Computed values

Formula, Symmetry, System, Theory, Remark, Result
near-interface H interstitial in HfSiO4/Si(001), -, "7.9 Å into the Si from interface 2, the lower (001) face of Si against HfSiO4, bonded to 2 Si at charge +1, bonded to 1 Si at charge -1", HISS, one site in one model; the same calculation in HSE06 missed its lab check, U_eff (q = 0) -0.06 eV
0.25 ML O(fcc)/Pt(111)-(2×2), -, "surface Pt atom (bonded to 9 Pt, and to C of the adsorbate; 1.0 Å below the adsorbate-free surface's top heavy atom; one of 2 alike) beside the adsorbed product of the step RuCp2 → Ru(C5H5)* + C5H5*, coverage 0.94 per nm²", PBEsol ΔSCF on r²SCAN+rVV10 geometries, "its lab check passed, but had no case like this; the program warned about the relaxation's electronic state; the product may have lower forms", "binding energy of the Pt 4f7/2 photoemission line (zero at the Fermi level, calibrated using one measured line) 71.19 eV; Pt 4f7/2 relative binding energy (substrate line set to zero) 0.13 eV"
a-Si:H with 10 at.% H (H12Si108 model), -, "reaction Si-H + CH3OH → Si-OCH3 + H2 of one molecule with one Si-H bond, at one 1.5 Å bond picked for a low transition state, with the attacked Si bonded to H at 1.50, Si at 2.35, Si at 2.45 and Si at 2.49 Å, and the leaving H to 1 Si", r²SCAN on r²SCAN+rVV10 geometries, not checked against measurements; a learned potential made the glass; some cells of the glass have a lower form; counted from a lower form of the glass, initial-state energy (molecule next to the bond) referenced to the free gas and the bare glass -0.08 eV
hexagonal La2O3, P-3m1, "F on O's site next to Ge on La's site, charge -1, spin 1/2, on the O site with 4 La at a mean 2.39 Å, about C1 symmetry, nucleus: La with 7 O at 2.34 to 3.10 Å, 3.72 Å from the atom with the most spin", HSE, this charge is never the stable one; the isotropic part lacks core polarization, isotropic part of the ¹³⁹La hyperfine tensor 9.76 MHz; anisotropic HF constant b of ¹³⁹La (defined by A∥ = a + 2b) 3.12 MHz
Cp on Rh(100), -, -, rev-vdW-DF2, this method missed its lab check, energy of formation from CH4(g) and H2(g) 3.15 eV
m-zirconium oxide, -, "pair made of F incorporated on the O sublattice and N incorporated on the O sublattice, charge +1, spin 1/2, on the O site with 3 Zr at a mean 2.09 Å and the O site with 3 Zr at a mean 2.09 Å, about C1 symmetry, nucleus: O with 3 Zr at 2.06 to 2.15 Å, 2.87 Å from the atom with the most spin", PBEsol on HSE06 geometries, "this charge is never the stable one; the sign means little, as η is near 1", e²qQ/h for ¹⁷O -0.23 MHz
Si-N cleavage reaction in silicon nitride wet etching by aqueous HF2⁻ (model cluster SiF3-N(SiH3)2), -, "2 further explicit waters, etchant at 1 mol/L, an alternative to the lowest path found, associative path", ωB97M-V/SMD//B3LYP-D4, this method missed its lab check; ωB97M-V's Si-N barriers are far below those from measured etch rates, Δ‡G at 25 °C (greatest increase from the reactants or any preceding local minimum) 39.2 kJ mol⁻¹
T-phase MgI2 homobilayer with parallel AA stacking, -, "sites lettered from the bottom, anions in capitals", r²SCAN+rVV10, -, interlayer spacing d (between the facing atomic planes) 3.569 angstrom; interlayer shear mode frequency in the rigid-layer approximation 12.5 cm^-1; rigid-layer breathing mode frequency 25.0 cm^-1